{"formula": "Co3Zn2Pb", "sg": "No. 164", "xc": "PET-OMat-S (machine-learned potential)", "energy of formation [eV per atom]": 0.21}
{"formula": "Sn2PbCdSe4", "sg": "No. 65", "xc": "N12", "energy of formation [eV per atom]": -0.40}
{"formula": "Ta7Pt6", "sg": "No. 166", "xc": "r2SCAN", "energy of formation [eV per atom]": -0.53}
{"formula": "ZrNi2Sb", "sg": "No. 194", "xc": "RPA@r2SCAN", "energy of formation [eV per atom]": -0.60}
{"formula": "PbCu2O3", "sg": "No. 65", "xc": "MACE-MPA-0 (machine-learned potential)", "energy of formation [eV per atom]": -0.80}
{"formula": "Pb10SSeTe8", "sg": "No. 12", "xc": "PBEsol", "energy of formation [eV per atom]": -0.38}
{"formula": "Pb3Hg5Te8", "sg": "No. 156", "xc": "PBEsol", "energy of formation [eV per atom]": -0.12}
{"formula": "Hg2ZnSeTe2", "sg": "No. 156", "xc": "r2SCAN", "energy of formation [eV per atom]": -0.30}
{"formula": "Ta2MoS6", "case": "freestanding sheet", "xc": "MACE-MPA-0 (machine-learned potential)", "energy of formation [eV per atom]": -0.99}
{"formula": "MgHfTiAg", "sg": "P4mm", "xc": "r2SCAN", "energy of formation [eV per atom]": -0.06}
{"formula": "SbP3", "sg": "No. 146", "xc": "LAK", "energy of formation [eV per atom]": 0.11}
{"formula": "PbSiCSn", "sg": "No. 25", "xc": "LDA", "remark": "doubtful: it includes the strain energy of another functional's geometry", "energy of formation [eV per atom]": 0.65}
{"formula": "La2CoN3", "sg": "No. 71", "xc": "r2SCAN", "energy of formation [eV per atom]": -1.07}
{"formula": "CdFe3O4", "sg": "No. 166", "xc": "HSE06", "remark": "doubtful: it includes the strain energy of another functional's geometry", "energy of formation [eV per atom]": -1.27}
{"formula": "HfSn3S8", "sg": "No. 156", "xc": "r2SCAN", "remark": "doubtful: it includes the strain energy of another functional's geometry", "energy of formation [eV per atom]": -0.85}
{"formula": "Se2F", "sg": "No. 12", "xc": "LDA", "energy of formation [eV per atom]": -0.69}